Task: estimate the r²SCAN+rVV10 result for P42/mnm CoF2(100) on P-43m Cu3TaSe4(110).
Answer: interface separation energy 0.610 J/m2, d_min (film–substrate) 1.93 Å and dipole-induced potential shift at the interface 0.677 eV

Q: What does r²SCAN+rVV10 give for the Ga-terminated Ti2GaC(0001)–Sn(100) interface?
A: The work of interfacial separation per unit area is 1.46 J/m2, the effective work of adhesion min(W_sep, 2γ_metal) is 1.19 J/m2, the angle of contact is 0 deg and the separation between the metal and substrate slabs is 2.42 Å.